DFT results

Rb2HgAsI6 (space group Fm-3m) was studied in r2SCAN+rVV10, from the Fermi surface, where its ⟨ω_p⟩ equals 2.79 eV.

Sc3TiNi4 (space group P4/mmm, No. 123) was studied in r2SCAN, from the Fermi surface, where its ⟨ω_p⟩ equals 4.74 eV.